Computed values

When H2 adsorbed on amorphous HfO2 with 6.7 OH per nm² after the reaction O-H* + CoCp2 → O-Co(C5H5)* + CpH (A = 1.19 nm² per cell) is calculated with r²SCAN+rVV10 (remark: not checked against measurements; one patch of a glass that a learned potential made; the precursor's own reaction is doubtful; the reference surface relaxed to a lower form), the adsorption energy of the intact molecule, negative when bound is -0.07 eV. When the reaction MoO2Br2 → MoO2Br* + Br* at a full inhibitor layer of acetylacetone (enol) (bound by Hacac → C5H7O2* + ½ H2; 3.4 per nm²), less one molecule per cell, on clean TiN(100) (1.78 nm² supercell, gas pressure 10 Pa) is calculated with transition-state theory on rev-vdW-DF2//r²SCAN+rVV10 (remark: not checked against measurements; from a constrained structure, not a true saddle; the top may be a constrained point on the way into the layer; with estimated vibrations), the common logarithm of the rate coefficient for the reverse process (per second) at 400 °C is -12.1 and the log10 of the reactive uptake coefficient at 400 °C is -1.7. When the reaction O-H* + Ru(acac)3 → O-Ru(acac)2* + Hacac (Ru(acac)3 = tris(acetylacetonato)ruthenium) at a full inhibitor layer of acetic acid (bound by AcOH + OH* → C2H3O2* + H2O; 3.4 per nm²), less one molecule per cell, on OH-terminated amorphous SiO2 (4.1 OH nm⁻²) (1.45 nm² supercell, gas pressure 10 Pa) is calculated with transition-state theory on optB88-vdW//r²SCAN+rVV10 (remark: not checked against measurements; crowded by its periodic images; from a constrained structure, not a true saddle; one patch of a glass that a learned potential made; the slab has a lower form; the top may be a constrained point on the way into the layer; with estimated vibrations), the log10 of the net turnover frequency in s⁻¹ at 150 °C, neglecting competing reactions is -9.3, the log10 of the net turnover frequency in s⁻¹ at 250 °C, neglecting competing reactions is -6.4 and the log10 of the net turnover frequency in s⁻¹ at 350 °C, neglecting competing reactions is -6.1.